First-principles data

magnesium dicarbide (P42/mnm), under biaxial strain of +1% in the (001) plane | r²SCAN | strain energy per atom 1.735 meV per atom | direction-averaged in-plane stress σip (positive for tension) 2.126 GPa
Tl2HSeBr (P21/m), +1.2% biaxial strain in the (001) plane | r²SCAN | strain energy per atom 0.465 meV per atom | direction-averaged in-plane stress σip (positive for tension) 0.211 GPa
normal spinel magnesium aluminum oxide, ε_[110] = -0.8%, uniaxial | r²SCAN | strain energy per atom 0.597 meV per atom | longitudinal stress in uniaxial tension (+) or compression (−) -2.372 GPa
WC-type niobium mononitride, ε_[11-20] = -1%, uniaxial | HSE | strain energy per atom 1.961 meV per atom | longitudinal stress in uniaxial tension (+) or compression (−) -5.850 GPa
rock-salt BaO (Fm-3m), +0.5% biaxial strain in the (001) plane | GGA-PBEsol | strain energy per atom 0.414 meV per atom | direction-averaged in-plane stress σip (positive for tension) 0.737 GPa
1T-VSe2 (P-3m1), +1.5% shear strain between [1-100] and [11-20] | DFT-LDA (remark: doubtful) | strain energy per atom 0.831 meV per atom | shear stress 0.962 GPa
Sc4TiO8 (C2/m), -1.5% biaxial strain in the (010) plane | rigid-ion Morse (force field) (remark: doubtful: it relaxed to a cell whose proportions differ from the given one's by over 8%) | strain energy per atom 4.540 meV per atom | direction-averaged in-plane stress σip (positive for tension) -3.632 GPa
ordered Sc0.5Al0.5N (P4/mmm), under biaxial strain of +2.4% in the (001) plane, other dimensions fixed | PET-MAD-S 1.6 (machine-learned potential) | strain energy per atom 17.39 meV per atom | direction-averaged in-plane stress σip (positive for tension) 10.90 GPa